Simulation summary

an O vacancy with added F near the interface of SiO2 on the polar faces of 4H-SiC (model 3), 0.8 Å into the amorphous SiO2 from interface 1, the Si face, (0001), of 4H-SiC against SiO2 by HISS (remark: one site in one model; the passivant doesn't stay bonded at the defect; the same calculation in HSE06 missed its lab check) -> (0/-1) charge transition level above the VBM of 4H-SiC 2.79 eV
Si vacancy near the Al2O3/4H-SiC(0001) interface, interface 1 between Al2O3 and the Si face, (0001), of 4H-SiC, site 0.8 Å into the 4H-SiC, bonded to 3 C and 1 O by HISS (remark: one site in one model; a metastable level in HSE06; the defect moves or rebonds away from this site; the same calculation in HSE06 missed its lab check) -> (+2/+1) charge transition level above the VBM of 4H-SiC 2.21 eV